First-principles data

W(110) (clean surface), reaction Mo(PhEt)2 → C16H19Mo* + H* (by C-H scission; Mo(PhEt)2 = bis(ethylbenzene)molybdenum) at a full inhibitor layer of butylphosphonic acid (bound by BuPO3H2 → PC4H10O3* + ½ H2; 5.4 per nm²), less one molecule per cell,, 1.48 nm² cell, gas at 10 Pa by transition-state theory on rev-vdW-DF2//r2SCAN+rVV10 (remark: not checked against measurements; an unconfirmed saddle; assumes that the H is carried off; the reference layer relaxed to a lower form; with estimated vibrations) => log10(r_net / s⁻¹) per site at 150 °C, competing reactions neglected -24.7, log10(r_net / s⁻¹) per site at 250 °C, competing reactions neglected -20.6, log10(r_net / s⁻¹) per site at 350 °C, competing reactions neglected -17.7
wurtzite AlN with La on 8.33% of the cation sites, (0001) film at -3% biaxial strain, one quasi-random Al44La4N48 cell, uniform polarization reversal through the layered hexagonal structure by HSE06 on r2SCAN+rVV10 geometries (remark: not checked against measurements) => ferroelectric switching barrier 574.5 meV per formula unit
gaseous Hf(N(SiH3)2)(CH3O)2Cp by ωB97X-D3(BJ) => net dipole moment 2.88 D
non-crystalline Si3N4 with 4.3 surface NH2 and 4.3 surface NH per square nanometer, reaction N-H* + Si(nPr)(OMe)3 → N-Si(nPr)(OMe)2* + MeOH (Si(nPr)(OMe)3 = trimethoxy(propyl)silane), 1.16 nm² cell by r2SCAN+rVV10 (remark: this method missed its lab check on barriers; its edge-sharing tetrahedra may be unusually reactive; one patch of a glass that a learned potential made; the slab has a lower form) => activation barrier relative to the adsorbed state 1.37 eV, apparent barrier (transition state vs. separated reactants) 0.45 eV
diamond-cubic Ge in Fd-3m, vacancy of Ge next to a vacancy of Ge, at the measured lattice, charge -3, spin 1/2, about C1 symmetry, nucleus: Ge with 3 Ge at 2.49 to 2.53 Å, 4.29 Å from the atom with the most spin by r2SCAN on HSE06 geometries (remark: probably depends on the cell's size; sensitive to the k-mesh) => ∫(ρ↑ − ρ↓) dV over the atom's Voronoi cell -0.009 electrons
gaseous LaOF, name: fluorooxolanthanum by B2GP-PLYP-D3(BJ)//ωB97X-D3(BJ) (remark: not checked against measurements) => ionisation energy (vertical) 9.02 eV, adiabatic ionization potential 8.63 eV, vertical first electron affinity 0.81 eV
the reaction HI* + Cl* → HCl* + I* on Ru(0001) by harmonic transition-state theory on rev-vdW-DF2 (remark: this method missed its lab check on barriers) => log10 of the reverse rate constant in s⁻¹ at 300 °C, per site at unit coverages 8.5
chlorinated monoclinic HfO2(-111), with 9.2 Cl per nm², reaction Hf* + 4 Cl* + 2 HCOOH(g) → Hf vacancy + HfCl2(HCOO)2(g) + 2 HCl(g) at a top Hf atom (originally bonded to 4 O and 3 Cl), 1.31 nm² cell by ωB97M-V//r2SCAN+rVV10 (remark: r2SCAN+rVV10 missed its lab check on which materials etch; includes the strain of a crowded layer; may include a rearrangement of the surface) => overall reaction energy per atom removed 1.69 eV
InGaZnO4:Al (R3m, 11.1% substitution on the Ga site, [Al] = 1.4×10²¹ cm⁻³), crystal with Ga and Zn in separate layers, periodic array of neutral dopants, at the undoped r2SCAN lattice, no spin-orbit coupling by LAK on r2SCAN geometries (remark: the same calculation in HSE06 missed its lab check) => theoretical change in the gap between the host-like VBM and CBM on doping 0.050 eV
antipolar orthorhombic (Pbca) ZrO2 with Y on 6.25% of the cation sites and Ta on 6.25% of the cation sites, clamped to the polar phase's (001) plane at -2% biaxial strain, in its own lowest orientation, one quasi-random Zr28Y2Ta2O64 cell by r2SCAN (remark: not checked against measurements) => energy relative to the polar orthorhombic Pca2_1 film -37.5 meV per formula unit
the gas-phase dissociative ionization e⁻ + SeHPh → SePh + H⁺ + 2 e⁻ by ωB97M-V//ωB97X-D3(BJ) (remark: not checked against measurements) => thermodynamic threshold energy at 0 K 16.45 eV
gaseous Si(OMe)3(O2CH), name: (formato)trimethoxysilane by ωB97X-D3(BJ) => Hirshfeld charge of the silicon atom 0.57 e, net Hirshfeld charge per methoxo group -0.13 e, Hirshfeld charge on the formato ligand -0.20 e
non-crystalline HfF4, reaction Hf* + 4 F* + 2 SiH4(g) → Hf vacancy + HfH2F2(g) + 2 SiH3F(g) at a top Hf atom (originally bonded to 6 F), 1.39 nm² cell by r2SCAN+rVV10 (remark: this method missed its lab check on which materials etch; one site of one small amorphous model) => overall reaction energy per atom removed 5.19 eV
CCHC adsorbed on Si/Ti-terminated C54-TiSi2(131) (axes a < b < c) by RPBE//rev-vdW-DF2 (remark: the same calculation in rev-vdW-DF2 missed its lab check) => E_form using CH4 gas and H2 gas as references 4.49 eV
amorphous Al2O3 on bixbyite In2O3(001), O atom (bonded to 2 Al at 1.77 to 1.90 Å and 1 In at 2.11 Å; 1.6 Å from the defect's centre; 0.7 Å into the amorphous Al2O3 from the interface) at an O vacancy (charge +2; 1.2 Å into the amorphous Al2O3 from the interface) in a stack by PBEsol ΔSCF on HSE06 geometries (remark: atoms' shifts narrowly missed their lab check; one small model of the interface; includes this model's interface dipole) => core-level O 1s binding-energy shift (relative to the mean line inside the bixbyite In2O3 without the defect) 1.76 eV, initial-state part of the O 1s shift (relative to the mean line inside the bixbyite In2O3 without the defect) 0.90 eV, final-state (screening) part of the O 1s shift (relative to the mean line inside the bixbyite In2O3 without the defect) 0.86 eV
N substitutional at the Si site of freestanding single-layer WSi2N4 by r2SCAN+rVV10 (remark: an unsure charge correction; such values missed their lab check) => double acceptor level (-/2-) above E_v 1.75 eV, double acceptor level (-/2-) below E_c 0.49 eV, position of the -1/-2 defect transition level relative to E_vac -3.47 eV